Ta2Co3NiSi4 [C222], on the lattice of Hf2Co3NiSi4 / MS1 / D(E) averaged from about 0.2 eV below to about 0.2 eV above E_F: 0.645 states/eV per atom
monoclinic Ta₂WRu₄Co [C2/m] / DFT-PBEsol / D(E) averaged from about 0.2 eV below to about 0.2 eV above E_F: 1.078 states/eV per atom
LaCuO3 [R-3c], -3% uniaxial strain along [0001], other dimensions held / revTPSS / D(E) averaged from about 0.2 eV below to about 0.2 eV above E_F: 0.256 states/eV per atom
cubic Ba₂MnCrO₆ [Fm-3m], at 10 GPa / DFT-r2SCAN / D(E) averaged from about 0.2 eV below to about 0.2 eV above E_F: 0.534 states/eV per atom / spin polarization ratio near the Fermi energy: 100 % / maximum site-projected spin moment: 2.650 Bohr magnetons
tetragonal Fe₃Co₃Pt₂ [P4mm] / DFT-PBEsol / D(E) averaged from about 0.2 eV below to about 0.2 eV above E_F: 0.755 states/eV per atom / spin polarization ratio near the Fermi energy: -46.58 % / maximum site-projected spin moment: 2.796 Bohr magnetons / atomic orbital magnetic moment (most magnetic element): 0.052 Bohr magnetons
orthorhombic Nb₃C₂N [Immm] / OFR2 / D(E) averaged from about 0.2 eV below to about 0.2 eV above E_F: 0.385 states/eV per atom
rhombohedral GaCoF₆ [R-3], at 7.5 GPa / DFT (LDA) / D(E) averaged from about 0.2 eV below to about 0.2 eV above E_F: 0.875 states/eV per atom / spin polarization ratio near the Fermi energy: -99.67 % / maximum site-projected spin moment: 3.029 Bohr magnetons
Ni2AgCu5 [C2/m], -2% biaxial strain in the (010) plane / DFT-PBEsol (remark: doubtful: the average over energy may be far from the value at the Fermi level itself, and can even change the other way) / D(E) averaged from about 0.2 eV below to about 0.2 eV above E_F: 0.546 states/eV per atom
1T-tungsten(IV) sulfide [P-3m1] / revTPSS / D(E) averaged from about 0.2 eV below to about 0.2 eV above E_F: 0.387 states/eV per atom / mean Fermi velocity ⟨v_F⟩: 4.367 10⁵ m/s
C15 ZrZn₂ [Fd-3m] / DFT-r2SCAN / D(E) averaged from about 0.2 eV below to about 0.2 eV above E_F: 1.221 states/eV per atom
monoclinic Ga₅N₂Sb₃ [Cm] / optPBE-vdW / D(E) averaged from about 0.2 eV below to about 0.2 eV above E_F: 0.104 states/eV per atom
tetragonal CaVIrGe₂ [I-4m2] / BLYP / D(E) averaged from about 0.2 eV below to about 0.2 eV above E_F: 0.750 states/eV per atom / spin polarization ratio near the Fermi energy: 55.07 % / maximum site-projected spin moment: 0.849 Bohr magnetons
tetragonal CaNiO₂ [P4/mmm], at 4 GPa / PBEsol+SOC / D(E) averaged from about 0.2 eV below to about 0.2 eV above E_F: 0.602 states/eV per atom / maximum absolute m_orb over all atomic sites: 0.053 Bohr magnetons
tetragonal HfRh₄In₂Si [P4/mmm], -2% isotropic strain within the (001) plane / r2SCAN-L / D(E) averaged from about 0.2 eV below to about 0.2 eV above E_F: 0.427 states/eV per atom
tetragonal Ca₅Ga₄Pb [P4/mmm] / DFT (LDA) / D(E) averaged from about 0.2 eV below to about 0.2 eV above E_F: 0.405 states/eV per atom
tetragonal NbMoGa₆ [P4/mmm], at the lattice parameters of NbMoAl₆ / DFT (LDA) / D(E) averaged from about 0.2 eV below to about 0.2 eV above E_F: 0.458 states/eV per atom / spin polarization ratio near the Fermi energy: 17.64 % / maximum site-projected spin moment: 0.278 Bohr magnetons